DFT results

cubic CdTe (111)B/cubic HfO2 (111) heterointerface by r2SCAN+rVV10 with HSE06 band edges → valence offset (film less substrate) 2.42 eV, conduction offset (film less substrate) -1.72 eV
rhombohedral Ba3As2O8 (0001)/rhombohedral CaSnF6 (01-12) heterointerface by r2SCAN+rVV10 with HSE06 band edges → valence offset (film less substrate) 2.92 eV, conduction offset (film less substrate) 1.22 eV
skutterudite IrAs3 (100)/spinel ZnCr2O4 (100) heterointerface by r2SCAN+rVV10 with HSE06 band edges → valence offset (film less substrate) 2.65 eV, conduction offset (film less substrate) -0.88 eV
palmierite-type Ba3P2O8 (0001)/antifluorite K2Te (111) heterointerface by r2SCAN+rVV10 with HSE06 band edges → valence offset (film less substrate) -2.70 eV, conduction offset (film less substrate) 1.58 eV
tetragonal InGaAs2 (100) [zincblende (110)]/perovskite CaSnO3 (001) heterointerface by r2SCAN+rVV10 with HSE06 band edges → valence offset (film less substrate) 3.68 eV, conduction offset (film less substrate) 0.04 eV
hexagonal SrCuAs (10-10)/cubic GeTe (100) heterointerface by r2SCAN+rVV10 with HSE06 band edges → valence offset (film less substrate) 0.50 eV, conduction offset (film less substrate) 0.75 eV
P-43m Cu3NbSe4(100) on Fd-3m Si(100) by r2SCAN+rVV10 with HSE06 band edges → valence offset (film less substrate) -0.69 eV, conduction offset (film less substrate) 0.34 eV
tetragonal Bi2O2Te (112)/tetragonal BaMoO4 (101) heterointerface by r2SCAN+rVV10 with HSE06 band edges → valence offset (film less substrate) 3.24 eV
hexagonal InGaO3 (0001)/cuprite Cu2O (111) heterointerface by r2SCAN+rVV10 with HSE06 band edges → valence offset (film less substrate) -2.36 eV, conduction offset (film less substrate) -1.02 eV
cubic InAs (110)/tetragonal InGaAs2 (112) [zincblende (110)] heterointerface, fit 2 by r2SCAN+rVV10 with dielectric-dependent hybrid r2SCAN band edges (remark: not checked against measurements) → valence offset (film less substrate) -0.02 eV, conduction offset (film less substrate) -0.32 eV
cubic CdSe (110)/tetragonal InGaSb2 (100) [zincblende (110)] heterointerface, fit 3 by r2SCAN+rVV10 (remark: this method missed its lab check) → valence offset (film less substrate) -1.37 eV, conduction offset (film less substrate) -0.31 eV
P63/mmc LiO(10-10) on Cmc21 Rb2S3(110) by r2SCAN+rVV10 with HSE06 band edges → valence offset (film less substrate) -1.01 eV, conduction offset (film less substrate) 0.96 eV